Calculated properties

1. amorphous Al2O3 with 7.2 OH/nm², full inhibitor layer of ethanol (bound by EtOH + OH* → C2H5O* + H2O), lateral cell area 1.11 nm², 5.4 molecules per square nanometre: ωB97M-V//r2SCAN+rVV10 (remark: r2SCAN+rVV10 missed its lab check on layers' densities and losses; one patch of a glass that a learned potential made; the slab has a lower form) mean per-molecule reaction energy (ΔE) -0.12 eV, re-adsorption reaction energy of the least strongly bound molecule -0.01 eV
2. amorphous SiO2 with 4.1 OH/nm², full inhibitor layer of pyrrole (bound by pyrrole + OH* → C4H4N* + H2O), lateral cell area 1.45 nm², 2.8 molecules per square nanometre: HSE06-D3(BJ)//r2SCAN+rVV10 (remark: r2SCAN+rVV10 missed its lab check on layers' densities and losses; one patch of a glass that a learned potential made; the full layer is unfavourable at 200 °C and 100 Pa; the slab has a lower form; this layer may not form) mean per-molecule reaction energy (ΔE) 0.45 eV, re-adsorption reaction energy of the least strongly bound molecule 0.70 eV
3. non-crystalline Si3N4 with 4.3 surface NH2 and 4.3 surface NH per square nanometer, full inhibitor layer of chlorotrimethylsilane (bound by SiMe3Cl + H* → SiC3H9* + HCl), lateral cell area 1.16 nm², 2.6 molecules per square nanometre: ωB97M-V//r2SCAN+rVV10 (remark: r2SCAN+rVV10 missed its lab check on layers' densities and losses; one patch of a glass that a learned potential made; the full layer is unfavourable at 200 °C and 100 Pa; the slab has a lower form; this layer may not form) mean per-molecule reaction energy (ΔE) 0.17 eV, re-adsorption reaction energy of the least strongly bound molecule 0.41 eV
4. Mo(110) with a (2×1) overlayer of 0.5 ML O in threefold hollow sites, full inhibitor layer of butanethiol (bound by BuSH → C4H9S* + ½ H2), lateral cell area 1.82 nm², 5.0 molecules per square nanometre: optB88-vdW//r2SCAN+rVV10 (remark: r2SCAN+rVV10 missed its lab check on layers' densities and losses) mean per-molecule reaction energy (ΔE) -1.75 eV, re-adsorption reaction energy of the least strongly bound molecule -1.58 eV
5. clean Cu(111) surface, full inhibitor layer of (diethylamino)trimethylsilane (bound by SiMe3(NEt2) → SiC7H18N* + ½ H2), lateral cell area 1.48 nm², 1.3 molecules per square nanometre: r2SCAN+rVV10 (remark: this method missed its lab check on layers' densities and losses; the full layer is unfavourable at 200 °C and 100 Pa; this layer may not form) mean per-molecule reaction energy (ΔE) -0.05 eV, re-adsorption reaction energy of the least strongly bound molecule 0.03 eV
6. clean Ru(0001) surface, full inhibitor layer of trimethoxy(propyl)silane (bound by Si(nPr)(OMe)3 → SiC6H15O3* + ½ H2), lateral cell area 1.57 nm², 1.9 molecules per square nanometre: r2SCAN+rVV10 (remark: this method missed its lab check on layers' densities and losses) mean per-molecule reaction energy (ΔE) -1.43 eV, re-adsorption reaction energy of the least strongly bound molecule -1.11 eV
7. bare W(110), full inhibitor layer of butylsilane (bound by SiH3(nBu) → SiC4H11* + ½ H2), 1.48 nm² cell, 4.7 molecules per nm²: r2SCAN+rVV10 (remark: this method missed its lab check on layers' densities and losses; a denser layer of further products may form) mean per-molecule reaction energy (ΔE) -2.98 eV, re-adsorption reaction energy of the least strongly bound molecule -2.85 eV
8. amorphous HfO2 with 6.7 OH/nm², full inhibitor layer of phenylphosphonic acid (bound by PhPO3H2 + OH* → PC6H5O3* + H* + H2O), lateral cell area 1.19 nm², 3.3 molecules per square nanometre: rev-vdW-DF2//r2SCAN+rVV10 (remark: r2SCAN+rVV10 missed its lab check on layers' densities and losses; one patch of a glass that a learned potential made; the first product reacted further) mean per-molecule reaction energy (ΔE) -1.49 eV, re-adsorption reaction energy of the least strongly bound molecule -0.85 eV
9. hydroxylated (-111) surface of monoclinic ZrO2, with 4.5 bridging OH groups per nm², full inhibitor layer of butanal (bound by butanal + H* → C4H9O*), lateral cell area 1.33 nm², 3.0 molecules per square nanometre: ωB97M-V//r2SCAN+rVV10 (remark: r2SCAN+rVV10 missed its lab check on layers' densities and losses) mean per-molecule reaction energy (ΔE) -1.51 eV, re-adsorption reaction energy of the least strongly bound molecule -1.44 eV
10. model native oxide of Mo: a-MoO3, 4.1 OH nm⁻², full inhibitor layer of pyridine (bound by pyridine → C5H4N* + H*), lateral cell area 1.46 nm², 2.0 molecules per square nanometre: optB88-vdW//r2SCAN+rVV10 (remark: r2SCAN+rVV10 missed its lab check on layers' densities and losses; its electronic state is in doubt; not fully relaxed; one more molecule would fit; one patch of a glass that a learned potential made; sensitive to the site; some protons have moved; this layer may not form) mean per-molecule reaction energy (ΔE) -1.17 eV, re-adsorption reaction energy of the least strongly bound molecule -0.66 eV
11. clean TiN(100) surface, full inhibitor layer of bis(dimethylamino)dimethylsilane (bound by SiMe2(NMe2)2 → SiC4H12N* + C2H6N*), lateral cell area 1.78 nm², 1.1 molecules per square nanometre: RPBE//r2SCAN+rVV10 (remark: r2SCAN+rVV10 missed its lab check on layers' densities and losses) mean per-molecule reaction energy (ΔE) 1.01 eV, re-adsorption reaction energy of the least strongly bound molecule 1.01 eV
12. bare C54-TiSi2(001), full inhibitor layer of acetic acid (bound by AcOH → C2H3O2* + H*), 1.57 nm² cell, 3.2 molecules per nm²: rev-vdW-DF2//r2SCAN+rVV10 (remark: r2SCAN+rVV10 missed its lab check on layers' densities and losses; the slab has a lower form) mean per-molecule reaction energy (ΔE) -2.21 eV, re-adsorption reaction energy of the least strongly bound molecule -2.20 eV